Simulation summary

[GGA-PBEsol] rhombohedral Hf2Nb2VC5 in R3m, Mo_V center, on 1 of 4 sublattice sites: density of states within about 0.4 eV of the Fermi level = 0.317 states/eV per atom
[HSE06] L12 PtCu3, Be_Pt center, on 1 of 8 sublattice sites (remark: doubtful): density of states within about 0.4 eV of the Fermi level = 0.197 states/eV per atom
[HSE06] tetragonal Ta4AlGe in P4/mcc: density of states within about 0.4 eV of the Fermi level = 0.443 states/eV per atom
[GGA-PBEsol] monoclinic Nb2MoWB2 in Pm: density of states within about 0.4 eV of the Fermi level = 0.345 states/eV per atom, energy of mixing from NbMoB and NbWB in the Cmcm structure = -1.850 meV/atom
[r²SCAN] Hf3Co2Au3 in P-62m, Pt substituting for Au, 1 in 9: density of states within about 0.4 eV of the Fermi level = 0.583 states/eV per atom
[SG4] tetragonal Ca2Ni4PAs3 in P-4m2: density of states within about 0.4 eV of the Fermi level = 0.580 states/eV per atom
[GGA-PBEsol] orthorhombic TiV2C2 in Immm, N_C center, dopant: N, 12.5%: density of states within about 0.4 eV of the Fermi level = 0.425 states/eV per atom
[SCAN] Pt3S2Se2Te2 in P3m1, neutral Pt-on-Te antisite (site 2 of 2), 36-atom cell: density of states within about 0.4 eV of the Fermi level = 0.231 states/eV per atom
[HSE12s] Sc4SbTe3 in Cmmm, neutral Sc vacancy (next to 1 Sb and 5 Te), 32-atom cell: density of states within about 0.4 eV of the Fermi level = 0.473 states/eV per atom
[r²SCAN] rhombohedral SnGe8Si in R3m, C_Ge center (site 4 of 8), on 1 of 24 sublattice sites: density of states within about 0.4 eV of the Fermi level = 0.069 states/eV per atom
[optPBE-vdW] tetragonal RhNiSi2 in P4mm, Co_Ni center, dopant: Co, 12.5%: density of states within about 0.4 eV of the Fermi level = 0.457 states/eV per atom
[r²SCAN] monoclinic Sc2PdZn5 in P2_1/m, Y_Sc center (10-fold site), on 1 of 8 sublattice sites: density of states within about 0.4 eV of the Fermi level = 0.434 states/eV per atom
[GGA-PBEsol] hexagonal TiAg2 in P6/mmm, In_Ag center, on 1 of 18 sublattice sites: density of states within about 0.4 eV of the Fermi level = 0.703 states/eV per atom
[rMS-RPBEl] tetragonal In2AsSb in P4/nmm, S_As center, on 1 of 8 sublattice sites: density of states within about 0.4 eV of the Fermi level = 0.377 states/eV per atom
[AM05] cubic YMnCo4 in F-43m: density of states within about 0.4 eV of the Fermi level = 1.110 states/eV per atom, spin polarisation near the Fermi level = -65.98 %, largest spin moment on one atom = 3.631 μB
[r²SCAN] Pt9Sn2Bi in P4/mmm, neutral Pt vacancy (site 1 of 4), 24-atom cell: density of states within about 0.4 eV of the Fermi level = 0.454 states/eV per atom
[r²SCAN] Ca3Au2Zn2Sb4 in P-3m1, neutral Ca vacancy (12-fold site), 44-atom cell: density of states within about 0.4 eV of the Fermi level = 0.146 states/eV per atom
[MS-PBEl] orthorhombic Ti2NbB4 in Immm, Zr_Nb center, on 1 of 5 sublattice sites: density of states within about 0.4 eV of the Fermi level = 0.302 states/eV per atom
[r²SCAN+rVV10+SOC] trigonal TaWSe2Te2 in P3m1, As_Se center (site 2 of 4), on 1 of 12 sublattice sites: density of states within about 0.4 eV of the Fermi level = 0.370 states/eV per atom
[HSE06] cubic UNiSn in F-43m: density of states within about 0.4 eV of the Fermi level = 1.073 states/eV per atom, spin polarisation near the Fermi level = 79.45 %, largest spin moment on one atom = 1.979 μB
[HISS] trigonal Co7Cu3 in P3m1, Ni_Co center (site 7 of 7), dopant: Ni, 14.3% (remark: doubtful: the cell isn't fully relaxed): density of states within about 0.4 eV of the Fermi level = 0.312 states/eV per atom, spin polarisation near the Fermi level = -28.17 %, net spin moment of the cell = 11.96 μB, largest spin moment on one atom = 2.136 μB
[SG4] tetragonal RhSn4 in I4_1/acd (remark: doubtful): density of states within about 0.4 eV of the Fermi level = 0.386 states/eV per atom
[HSEsol] rhombohedral Ca2RhIn3 in R-3m, neutral In_Rh center, 24 atoms per supercell: density of states within about 0.4 eV of the Fermi level = 0.376 states/eV per atom
[r²SCAN+D3(BJ)-ATM] Y4Nb2Ir8GaSi5 in Cmm2, far pair: density of states within about 0.4 eV of the Fermi level = 0.540 states/eV per atom